{"compound": "amorphous Ga-Zn-O with Ga:Zn = 1:1", "system": "O atom (bonded to 2 Ga and 1 Zn; 2.29 Å from the defect) at an O vacancy holding one H (charge +1; as H on metal; the missing O was bonded to 1 Ga and 3 Zn; nearest metals Zn at 1.7 Å, Zn at 2.0 Å, Ga at 2.1 Å, Zn at 2.9 Å and Ga at 3.4 Å)", "method": "LAK on r²SCAN geometries", "remark": "such values missed their lab check; a learned potential made the glass", "quadrupole coupling C_Q of ¹⁷O [MHz]": 4.32}
{"compound": "amorphous InGaZnO4 (cooled at 270 K/ps)", "system": "O atom (bonded to 2 In and 1 Ga; 3.42 Å from the defect) at interstitial H (charge +1; as a hydroxyl; nearest metals Zn at 2.6 Å, In at 2.6 Å, In at 2.7 Å, Zn at 2.9 Å and Ga at 3.2 Å)", "method": "LAK on r²SCAN geometries", "remark": "such values missed their lab check; a learned potential made the glass; includes a lasting rearrangement of the glass", "quadrupole coupling C_Q of ¹⁷O [MHz]": 5.11}